## hafnon (hafnium(IV) silicate), v_Hf-H_i pair, charge -1, C1 symmetry, atom: the defect's H, with 1 O as neighbours
DFT (r2SCAN) results
remark: further local modes may be missing
distance H···O (to the nearest acceptor that the O-H faces): 2.1 Å
distance O···O (to the nearest acceptor that the O-H faces): 2.88 Å
angle O-H···O (to the nearest acceptor that the O-H faces): 136 degrees

## monoclinic hafnium zirconate (HfZrO4) in No. 7, Ti_Hf-H_i pair, polar orthorhombic phase, Hf and Zr in alternate (001) planes, charge +1, C1 symmetry, atom: the defect's H, with 1 O, 1 Ti and 1 Zr as neighbours
DFT (r2SCAN) results
distance H···O (to the nearest acceptor that the O-H faces): 2.1 Å
distance O···O (to the nearest acceptor that the O-H faces): 2.8 Å
angle O-H···O (to the nearest acceptor that the O-H faces): 128 degrees

## polar orthorhombic hafnium(IV) oxide in No. 29, H_i defect, charge +1, C1 symmetry, atom: the defect's H, with 1 O and 2 Hf as neighbours
DFT (r2SCAN) results
distance H···O (to the nearest acceptor that the O-H faces): 1.97 Å
distance O···O (to the nearest acceptor that the O-H faces): 2.69 Å
angle O-H···O (to the nearest acceptor that the O-H faces): 129 degrees

## c-diindium trioxide, H_i-O_i pair, charge -1, C3 symmetry
DFT (r2SCAN) results
distance H···O (to the nearest acceptor that the defect's H faces): 2.345 Å
bond length O-H (at the defect): 0.966 Å
net spin moment: 0 μB

## anatase (titanium(IV) oxide), N_O-H_i pair, charge 0, Cs symmetry
HSE06 at r2SCAN's lattice results
distance H···O (to the nearest acceptor that the defect's H faces): 2.184 Å
bond length N-H (at the defect): 1.024 Å

## α-quartz silicon(IV) oxide, Zr_Si-H_i pair, charge +1, C1 symmetry, atom: the defect's H, with 1 O as neighbours
DFT (r2SCAN) results
distance H···O (to the nearest acceptor that the O-H faces): 1.94 Å
distance O···O (to the nearest acceptor that the O-H faces): 2.92 Å
angle O-H···O (to the nearest acceptor that the O-H faces): 173 degrees

## B4 zinc monoxide, N_O-H_i pair, charge 0, Cs symmetry
HSE06 at r2SCAN's lattice results
distance H···O (to the nearest acceptor that the defect's H faces): 2.325 Å
bond length N-H (at the defect): 1.026 Å

## monoclinic indium gallium zinc oxide (InGaZnO4) in No. 10, Al_Ga-H_i pair, Ga and Zn ordered in rows, charge +1, C1 but nearly Cs symmetry, atom: the defect's H, with 1 O as neighbours
DFT (r2SCAN) results
distance H···O (to the nearest acceptor that the O-H faces): 2.11 Å
distance O···O (to the nearest acceptor that the O-H faces): 2.8 Å
angle O-H···O (to the nearest acceptor that the O-H faces): 127 degrees

## cubic Y2O3 in Ia-3, interstitial H, charge +1, C1 symmetry, atom: the defect's H, with 1 O and 3 Y as neighbours
DFT (r2SCAN) results
distance H···O (to the nearest acceptor that the O-H faces): 1.9 Å
distance O···O (to the nearest acceptor that the O-H faces): 2.76 Å
angle O-H···O (to the nearest acceptor that the O-H faces): 143 degrees

## monoclinic ZrO2 in P21/c, Mg on Zr's site next to interstitial H, charge -1, C1 symmetry, atom: the defect's H, with 1 O, 1 Mg and 1 Zr as neighbours
DFT (r2SCAN) results
distance H···O (to the nearest acceptor that the O-H faces): 1.75 Å
distance O···O (to the nearest acceptor that the O-H faces): 2.62 Å
angle O-H···O (to the nearest acceptor that the O-H faces): 144 degrees

## orthorhombic disilicon dinitride oxide (Si2N2O) in No. 36, Al_Si-H_i pair, charge 0, C1 symmetry, atom: the defect's H, with 1 N as neighbours
DFT (r2SCAN) results
distance H···O (to the nearest acceptor that the N-H faces): 2.43 Å
distance N···O (to the nearest acceptor that the N-H faces): 2.67 Å
angle N-H···O (to the nearest acceptor that the N-H faces): 92 degrees

## α-aluminum(III) oxide, N_O-H_i pair, charge 0, C1 symmetry
PBEsol at r2SCAN's lattice results
distance H···O (to the nearest acceptor that the defect's H faces): 1.845 Å
bond length N-H (at the defect): 1.038 Å